{"compound": "isolated slab with 8 metal-atom layers built from bulk ferroelectric Pca21 ZrO2 in the (001) orientation", "system": "polar along c, added OH⁻/H⁺ ion pairs at 1 per 27 Å² cell, anion on the positive face and cation on the negative", "method": "PBEsol on r²SCAN+rVV10 geometries", "remark": "not checked against measurements", "surface energy (mean of both faces, relative to the crystal and free H2O at 0 K) [J/m²]": 1.2, "energy relative to the bulk monoclinic (P21/c) phase and free H2O at 0 K [meV per cation]": 292.5, "energy of the crystal that it was cut from relative to the bulk monoclinic (P21/c) phase [meV per cation]": 52.3}
{"compound": "freestanding (001)-oriented monoclinic Hf0.5Zr0.5O2 (P21/c) thin film with a thickness of 8 cation layers", "system": "alternating Hf and Zr planes, bare surfaces", "method": "r²SCAN on r²SCAN+rVV10 geometries", "remark": "not checked against measurements", "surface energy (mean of both faces) [J/m²]": 1.7, "energy relative to the bulk monoclinic (P21/c) phase [meV per cation]": 347.9, "energy of the crystal that it was cut from relative to the bulk monoclinic (P21/c) phase [meV per cation]": 0.3, "magnitude of the difference between its faces' vacuum levels [eV]": 0.17}